Cs3Sn2Br7 (I4/mmm); r2SCAN+rVV10; principal EFG component V<sub>zz</sub> at the Sn site: -0.40 ×10²¹ V/m²; Sn-site field-gradient asymmetry parameter: 0.00
RbRu<sub>2</sub>P<sub>4</sub>O<sub>14</sub> (#2); r2SCAN; principal EFG component V<sub>zz</sub> at the Rb site: 7.81 ×10²¹ V/m²; Rb-site field-gradient asymmetry parameter: 0.82; magnitude of e²qQ/h at the Rb site: 25.2 MHz; frequency of the uppermost Rb NQR line: 13.9 MHz
OsNiTi<sub>2</sub>Sb<sub>2</sub> (#122); r2SCAN; principal EFG component V<sub>zz</sub> at the Ti site: 3.12 ×10²¹ V/m²; Ti-site field-gradient asymmetry parameter: 0.90; magnitude of e²qQ/h at the Ti site: 18.6 MHz; frequency of the uppermost Ti NQR line: 3.64 MHz; principal EFG component V<sub>zz</sub> at the Ni site: -0.24 ×10²¹ V/m²; Ni-site field-gradient asymmetry parameter: 0.00
TiZrCSe (#186); r2SCAN; principal EFG component V<sub>zz</sub> at the Zr site: 1.95 ×10²¹ V/m²; Zr-site field-gradient asymmetry parameter: 0.00; magnitude of e²qQ/h at the Zr site: 8.30 MHz; frequency of the uppermost Zr NQR line: 2.49 MHz; principal EFG component V<sub>zz</sub> at the Ti site: 0.79 ×10²¹ V/m²; Ti-site field-gradient asymmetry parameter: 0.00
In2Sn2Bi (I4/mmm); r2SCAN+rVV10; principal EFG component V<sub>zz</sub> at the In site: -1.71 ×10²¹ V/m²; In-site field-gradient asymmetry parameter: 0.00; magnitude of e²qQ/h at the In site: 31.8 MHz; frequency of the uppermost In NQR line: 5.31 MHz; principal EFG component V<sub>zz</sub> at the Sn site: -3.58 ×10²¹ V/m²; Sn-site field-gradient asymmetry parameter: 0.00
CrLi<sub>2</sub>O<sub>2</sub>F (#164); r2SCAN+U; principal EFG component V<sub>zz</sub> at the F site: -0.50 ×10²¹ V/m²; F-site field-gradient asymmetry parameter: 0.20
AgCdRhCl6 (P-31c); r2SCAN; principal EFG component V<sub>zz</sub> at the Ag site: -1.58 ×10²¹ V/m²; Ag-site field-gradient asymmetry parameter: 0.00; principal EFG component V<sub>zz</sub> at the Cd site: 3.18 ×10²¹ V/m²; Cd-site field-gradient asymmetry parameter: 0.00; principal EFG component V<sub>zz</sub> at the Rh site: -0.105 ×10²¹ V/m²; Rh-site field-gradient asymmetry parameter: 0.00
AlSmSrO<sub>4</sub> (#107); r2SCAN; principal EFG component V<sub>zz</sub> at the Sr site: -3.84 ×10²¹ V/m²; Sr-site field-gradient asymmetry parameter: 0.00; magnitude of e²qQ/h at the Sr site: 28.3 MHz; frequency of the uppermost Sr NQR line: 4.72 MHz; principal EFG component V<sub>zz</sub> at the Al site: 1.65 ×10²¹ V/m²; Al-site field-gradient asymmetry parameter: 0.00
Pd<sub>4</sub>YGe (#51); r2SCAN; principal EFG component V<sub>zz</sub> at the Y site: 2.93 ×10²¹ V/m²; Y-site field-gradient asymmetry parameter: 0.13; principal EFG component V<sub>zz</sub> at the Ge site: -2.78 ×10²¹ V/m²; Ge-site field-gradient asymmetry parameter: 0.20; magnitude of e²qQ/h at the Ge site: 13.2 MHz; frequency of the uppermost Ge NQR line: 2.19 MHz
MnB4 (Immm); r2SCAN; principal EFG component V<sub>zz</sub> at the Mn site: -3.56 ×10²¹ V/m²; Mn-site field-gradient asymmetry parameter: 0.28; magnitude of e²qQ/h at the Mn site: 28.4 MHz; frequency of the uppermost Mn NQR line: 8.39 MHz; principal EFG component V<sub>zz</sub> at the B site: 0.96 ×10²¹ V/m²; B-site field-gradient asymmetry parameter: 0.96
Al<sub>3</sub>IrZr<sub>2</sub> (#194); r2SCAN; principal EFG component V<sub>zz</sub> at the Zr site: 1.54 ×10²¹ V/m²; Zr-site field-gradient asymmetry parameter: 0.00; magnitude of e²qQ/h at the Zr site: 6.56 MHz; frequency of the uppermost Zr NQR line: 1.97 MHz; principal EFG component V<sub>zz</sub> at the Al site: -1.49 ×10²¹ V/m²; Al-site field-gradient asymmetry parameter: 0.20
Ag2NaAsO4 (#121); r2SCAN; principal EFG component V<sub>zz</sub> at the Na site: 1.89 ×10²¹ V/m²; Na-site field-gradient asymmetry parameter: 0.00; magnitude of e²qQ/h at the Na site: 4.75 MHz; frequency of the uppermost Na NQR line: 2.37 MHz; principal EFG component V<sub>zz</sub> at the Ag site: -5.89 ×10²¹ V/m²; Ag-site field-gradient asymmetry parameter: 0.00